{"compound": "Nb2Mo2VCr3C4", "space_group": "No. 107", "method": "TPSS", "remark": "doubtful: it includes the strain energy of another functional's geometry", "energy of mixing ΔE_mix (reference states: NbMoCr2C2 and NbMoV2C2, both in space group P4mm) [meV/atom]": -13.97}